Simulation summary

* polar orthorhombic hafnium dioxide in Pca2_1, orthorhombic, interstitial oxygen, charge -1, spin 1/2, about C1 symmetry, nucleus: O with 1 O at 2.00 Å and 3 Hf at 2.06 to 2.32 Å, part of the defect, 2.0 Å from the atom with the most spin: HSE06 hybrid DFT (remark: this charge is never the stable one; the electron may be partly the host's own) ¹⁷O HFC principal value A_ii (lowest in magnitude) -25.2 MHz, ¹⁷O principal hyperfine coupling constant (middle by magnitude) -25.7 MHz, ¹⁷O HFC principal value A_ii (greatest in magnitude) -208 MHz, A_iso^core(¹⁷O) 51.9 MHz